{"compound": "Mg₅In", "space_group": "Cmmm", "method": "r²SCAN", "mean Bader basin volume V_Bader of Mg [Å^3]": 15.7, "mean Bader basin volume V_Bader of In [Å^3]": 56.1}
{"compound": "Sr2Pt2Au", "space_group": "C2/c", "method": "r²SCAN", "mean Bader basin volume V_Bader of Sr [Å^3]": 18.5, "mean Bader basin volume V_Bader of Pt [Å^3]": 26.9, "mean Bader basin volume V_Bader of Au [Å^3]": 27.8}
{"compound": "NdPd₂Ge₂", "space_group": "I4/mmm", "method": "r²SCAN", "mean Bader basin volume V_Bader of Nd [Å^3]": 19.9, "mean Bader basin volume V_Bader of Pd [Å^3]": 19.2, "mean Bader basin volume V_Bader of Ge [Å^3]": 18.1}
{"compound": "TlHgScBr6", "space_group": "P312", "method": "r²SCAN+rVV10", "mean Bader basin volume V_Bader of Tl [Å^3]": 32.6, "mean Bader basin volume V_Bader of Hg [Å^3]": 21.1, "mean Bader basin volume V_Bader of Sc [Å^3]": 10.5, "mean Bader basin volume V_Bader of Br [Å^3]": 38.3}
{"compound": "RhAg₇", "space_group": "Fm-3m", "method": "r²SCAN", "mean Bader basin volume V_Bader of Rh [Å^3]": 17.9, "mean Bader basin volume V_Bader of Ag [Å^3]": 16.6}
{"compound": "Mg₄Mo₃O₁₂", "space_group": "Pnma", "method": "r²SCAN+U", "mean Bader basin volume V_Bader of Mg [Å^3]": 4.7, "mean Bader basin volume V_Bader of Mo [Å^3]": 10.9, "mean Bader basin volume V_Bader of O [Å^3]": 15.1}
{"compound": "CuCoSe₄", "space_group": "P2₁/c", "method": "r²SCAN", "mean Bader basin volume V_Bader of Cu [Å^3]": 12.1, "mean Bader basin volume V_Bader of Co [Å^3]": 10.9, "mean Bader basin volume V_Bader of Se [Å^3]": 21.1}
{"compound": "ZrNi2Al3", "space_group": "P6/mmm", "method": "r²SCAN", "mean Bader basin volume V_Bader of Zr [Å^3]": 15.4, "mean Bader basin volume V_Bader of Ni [Å^3]": 23.2, "mean Bader basin volume V_Bader of Al [Å^3]": 8.5}
{"compound": "Tl(BF₄)F", "space_group": "P-1", "method": "r²SCAN", "mean Bader basin volume V_Bader of Tl [Å^3]": 22.9, "mean Bader basin volume V_Bader of B [Å^3]": 1.0, "mean Bader basin volume V_Bader of F [Å^3]": 15.5}
{"compound": "LaScAl₄", "space_group": "R-3m", "method": "r²SCAN", "mean Bader basin volume V_Bader of La [Å^3]": 22.9, "mean Bader basin volume V_Bader of Sc [Å^3]": 13.9, "mean Bader basin volume V_Bader of Al [Å^3]": 21.4}
{"compound": "ε-tantalum mononitride", "space_group": "P-62m", "method": "r²SCAN", "mean Bader basin volume V_Bader of Ta [Å^3]": 12.6, "mean Bader basin volume V_Bader of N [Å^3]": 10.1}
{"compound": "SrZrTe₄", "space_group": "Cmcm", "method": "r²SCAN+rVV10", "mean Bader basin volume V_Bader of Sr [Å^3]": 21.1, "mean Bader basin volume V_Bader of Zr [Å^3]": 15.0, "mean Bader basin volume V_Bader of Te [Å^3]": 40.4}
{"compound": "C₂₇H₂₀Br₂O₃", "space_group": "P1", "method": "r²SCAN+rVV10", "mean Bader basin volume V_Bader of C [Å^3]": 9.7, "mean Bader basin volume V_Bader of H [Å^3]": 6.4, "mean Bader basin volume V_Bader of O [Å^3]": 18.6, "mean Bader basin volume V_Bader of Br [Å^3]": 36.5}
{"compound": "L12 FePt3", "space_group": "Pm-3m", "method": "r²SCAN", "mean Bader basin volume V_Bader of Fe [Å^3]": 9.5, "mean Bader basin volume V_Bader of Pt [Å^3]": 16.4}
{"compound": "MnSiF6", "space_group": "P21/c", "method": "r²SCAN+U", "mean Bader basin volume V_Bader of Mn [Å^3]": 10.1, "mean Bader basin volume V_Bader of Si [Å^3]": 2.3, "mean Bader basin volume V_Bader of F [Å^3]": 14.1}
{"compound": "ordered Sr₃Mg₀.₅Zn₀.₅", "space_group": "I4/mmm", "method": "r²SCAN", "mean Bader basin volume V_Bader of Sr [Å^3]": 41.1, "mean Bader basin volume V_Bader of Mg [Å^3]": 57.6, "mean Bader basin volume V_Bader of Zn [Å^3]": 51.5}
{"compound": "Ta₂CuAu", "space_group": "P4mm", "method": "r²SCAN", "mean Bader basin volume V_Bader of Ta [Å^3]": 16.5, "mean Bader basin volume V_Bader of Cu [Å^3]": 13.0, "mean Bader basin volume V_Bader of Au [Å^3]": 18.9}
{"compound": "Sc₂Pt₉Bi", "space_group": "P4/mmm", "method": "r²SCAN", "mean Bader basin volume V_Bader of Sc [Å^3]": 9.1, "mean Bader basin volume V_Bader of Pt [Å^3]": 18.0, "mean Bader basin volume V_Bader of Bi [Å^3]": 16.6}
{"compound": "Pd₁₅InSn₄", "space_group": "P4/mmm", "method": "r²SCAN", "mean Bader basin volume V_Bader of Pd [Å^3]": 16.2, "mean Bader basin volume V_Bader of In [Å^3]": 14.7, "mean Bader basin volume V_Bader of Sn [Å^3]": 15.5}
{"compound": "Th₆IrCl₁₅", "space_group": "Im-3m", "method": "r²SCAN+rVV10", "mean Bader basin volume V_Bader of Th [Å^3]": 22.0, "mean Bader basin volume V_Bader of Ir [Å^3]": 32.5, "mean Bader basin volume V_Bader of Cl [Å^3]": 35.1}
{"compound": "SrIrGa₂", "space_group": "Pmmn", "method": "r²SCAN", "mean Bader basin volume V_Bader of Sr [Å^3]": 20.3, "mean Bader basin volume V_Bader of Ir [Å^3]": 29.9, "mean Bader basin volume V_Bader of Ga [Å^3]": 18.3}
{"compound": "YFe12B6", "space_group": "R-3m", "method": "r²SCAN", "mean Bader basin volume V_Bader of Y [Å^3]": 14.5, "mean Bader basin volume V_Bader of Fe [Å^3]": 10.7, "mean Bader basin volume V_Bader of B [Å^3]": 9.3}
{"compound": "NiSi4P4", "space_group": "P1", "method": "r²SCAN", "mean Bader basin volume V_Bader of Ni [Å^3]": 13.8, "mean Bader basin volume V_Bader of Si [Å^3]": 10.9, "mean Bader basin volume V_Bader of P [Å^3]": 23.7}
{"compound": "Ca4Au3In", "space_group": "Pmm2", "method": "r²SCAN", "mean Bader basin volume V_Bader of Ca [Å^3]": 15.3, "mean Bader basin volume V_Bader of Au [Å^3]": 37.3, "mean Bader basin volume V_Bader of In [Å^3]": 38.5}
{"compound": "TiMo2", "space_group": "I4/mmm", "method": "r²SCAN", "mean Bader basin volume V_Bader of Ti [Å^3]": 10.6, "mean Bader basin volume V_Bader of Mo [Å^3]": 18.3}
{"compound": "V₃Cr₃As₂", "space_group": "R32", "method": "r²SCAN", "mean Bader basin volume V_Bader of V [Å^3]": 10.2, "mean Bader basin volume V_Bader of Cr [Å^3]": 11.3, "mean Bader basin volume V_Bader of As [Å^3]": 17.1}
{"compound": "Ni4Pd4Cu5", "space_group": "I4/m", "method": "r²SCAN", "mean Bader basin volume V_Bader of Ni [Å^3]": 11.1, "mean Bader basin volume V_Bader of Pd [Å^3]": 15.2, "mean Bader basin volume V_Bader of Cu [Å^3]": 11.0}
{"compound": "Ba₂Mg₄AgGe₃", "space_group": "P-4m2", "method": "r²SCAN", "mean Bader basin volume V_Bader of Ba [Å^3]": 28.6, "mean Bader basin volume V_Bader of Mg [Å^3]": 7.8, "mean Bader basin volume V_Bader of Ag [Å^3]": 31.8, "mean Bader basin volume V_Bader of Ge [Å^3]": 43.6}
{"compound": "TiNi5Al2", "space_group": "I4/mmm", "method": "r²SCAN", "mean Bader basin volume V_Bader of Ti [Å^3]": 9.1, "mean Bader basin volume V_Bader of Ni [Å^3]": 14.5, "mean Bader basin volume V_Bader of Al [Å^3]": 5.6}
{"compound": "FeZn₇", "space_group": "Fm-3m", "method": "r²SCAN", "mean Bader basin volume V_Bader of Fe [Å^3]": 13.2, "mean Bader basin volume V_Bader of Zn [Å^3]": 13.6}
{"compound": "KAgZnCl₅", "space_group": "C2/c", "method": "r²SCAN+rVV10", "mean Bader basin volume V_Bader of K [Å^3]": 21.2, "mean Bader basin volume V_Bader of Ag [Å^3]": 16.7, "mean Bader basin volume V_Bader of Zn [Å^3]": 12.8, "mean Bader basin volume V_Bader of Cl [Å^3]": 31.2}
{"compound": "YRh₂Al₅", "space_group": "Immm", "method": "r²SCAN", "mean Bader basin volume V_Bader of Y [Å^3]": 16.8, "mean Bader basin volume V_Bader of Rh [Å^3]": 35.0, "mean Bader basin volume V_Bader of Al [Å^3]": 10.5}